* CuAu-I ordered InGaAs2 (space group P-4m2, no. 115), Si–vacancy defect pair (SiGa–VAs), 0 charge state, (001) monolayer superlattice of In and Ga planes approximating the largely random alloy: DFT-r2SCAN (remark: the vacancy's electrons may be shared out unevenly) average partial charge from Bader analysis of 2 arsenic atoms 4.3 Å away from the defect center -0.69 e, average partial charge from Bader analysis of 3 indium atoms 4.3 Å away from the defect center 0.70 e, net Bader charge of one gallium atom located 5.3 Å from the centre of the defect 0.67 e, net Bader charge of one arsenic atom located 5.3 Å from the centre of the defect -0.69 e, net Bader charge of one gallium atom located 6.0 Å from the centre of the defect 0.67 e
* zinc blende GaAs, As–Sn defect pair (AsGa–SnGa), charge +1, atom: As with 3 As at 2.46 Å and 3 Ga at 3.09 Å, part of the defect: DFT-r2SCAN ground-state q_Bader(As) 0.09 e, shift in the QTAIM atomic charge of As from its value in the defect-free crystal 0.76 e